Simulation summary

Task: estimate the HSE06 ΔSCF on r2SCAN+rVV10 geometries result for a C atom (in C5H7O2; bonded to H and 2 C) of reacted acetylacetone (enol) (split into C5H7O2 (on Hf) and H (on O)) on HfO<sub>2</sub> (amorphous, bare surface) (areal coverage of 0.84 per square nanometer) (remark: its lab check passed, but had no case like this; one small patch, and a learned potential made the glass; other products may be lower).
Answer: C 1s core-level binding energy (CLBE, from the surface's pre-adsorption vacuum level, aligned to one measured peak) 290.36 eV

Q: What does r2SCAN ΔSCF on r2SCAN+rVV10 geometries give for a C atom (bonded to 3 H and Al; one of 2 alike) of intact adsorbed AlMe3 on Al<sub>2</sub>O<sub>3</sub> (amorphous, bare surface) (areal coverage of 0.90 per square nanometer) (remark: its lab check passed, but had no case like this; one small patch, and a learned potential made the glass; at best metastable, as a reacted form is lower)?
A: The C 1s core-level binding energy (CLBE, from the surface's pre-adsorption vacuum level, aligned to one measured peak) is 288.96 eV.

Task: estimate the r2SCAN ΔSCF on r2SCAN+rVV10 geometries result for a C atom (in a molecule with no bond to the surface; bonded to 3 H and C; one of 2 alike) of intact adsorbed ZnEt2 on α-cristobalite SiO<sub>2</sub>(101) with OSiMe3 and OH coverages of 2.4 and 2.4 nm⁻² (areal coverage of 0.61 per square nanometer) (remark: its lab check passed, but had no case like this; one of several forms of this termination).
Answer: C 1s core-level binding energy (CLBE, from the surface's pre-adsorption vacuum level, aligned to one measured peak) 288.99 eV

Task: estimate the HSE06 ΔSCF on r2SCAN+rVV10 geometries result for a C atom (in C5H5Ni; bonded to H and 2 C; one of 3 alike) of the adsorbed product of the step N-H* + NiCp2 → N-Ni(C5H5)* + CpH on β-Si<sub>3</sub>N<sub>4</sub>(0001) surface with 6.0 NH<sub>2</sub> and 6.0 NH groups per nm² (areal coverage of 0.67 per square nanometer) (remark: its lab check passed, but had no case like this; the product may have lower forms).
Answer: C 1s core-level binding energy (CLBE, from the surface's pre-adsorption vacuum level, aligned to one measured peak) 287.20 eV

Task: estimate the PBEsol ΔSCF on r2SCAN+rVV10 geometries result for a C atom (bonded to 3 H and Zn, and to Ti of the surface; one of 2 alike) of intact adsorbed ZnMe2 on clean C54 TiSi<sub>2</sub>(001) surface (areal coverage of 0.64 per square nanometer) (remark: its lab check passed, but had no case like this; the thin slab distorts; the surface is metastable, as it has a lower form).
Answer: C 1s BE (vs. E<sub>F</sub>, one-point calibration to experiment) 284.02 eV